SiGe17C2 in Cm, near pair by GFN1-xTB (tight binding) => DOS near EF (about ±0.4 eV) 0.135 states/eV per atom
SrPtGa in P-6m2, mercury substituting for gallium, substituted fraction x = 1/8 by HSE06 hybrid DFT => DOS near EF (about ±0.4 eV) 0.448 states/eV per atom
Ta2MoGa in P4/mmm, tin substituting for gallium, substituted fraction x = 1/8 by r2SCAN meta-GGA => DOS near EF (about ±0.4 eV) 0.529 states/eV per atom
Ti2TaMo6 in C2/m, neutral Ti vacancy, 27-atom cell by r2SCAN meta-GGA => DOS near EF (about ±0.4 eV) 0.793 states/eV per atom
Co3BSn in Pm-3m by DFT (PBEsol) => DOS near EF (about ±0.4 eV) 0.794 states/eV per atom
Hf5VC2N4 in P3m1 by mBEEF => DOS near EF (about ±0.4 eV) 0.326 states/eV per atom
Hf3Zr2C2N3 in R3m, tantalum substituting for zirconium (next to 6 N), with 25% tantalum by SOGGA => DOS near EF (about ±0.4 eV) 0.260 states/eV per atom
Zr3In in I4/mmm by DFT (PBEsol) => DOS near EF (about ±0.4 eV) 0.955 states/eV per atom
PdPS in P213, neutral S vacancy, 24-atom cell by SOGGA11 => DOS near EF (about ±0.4 eV) 0.456 states/eV per atom
BaTa4O6 in P4/mmm, strontium substituting for barium, substituted fraction x = 1/4 by r2SCAN meta-GGA => DOS near EF (about ±0.4 eV) 0.183 states/eV per atom
YScTi2V2Ir4 in C222 by HSE12s => DOS near EF (about ±0.4 eV) 0.557 states/eV per atom
Pd4Ag in C2/m, indium substituting for palladium (next to 4 Ag and 8 Pd), substituted fraction x = 1/28 by r²SCAN-L => DOS near EF (about ±0.4 eV) 1.304 states/eV per atom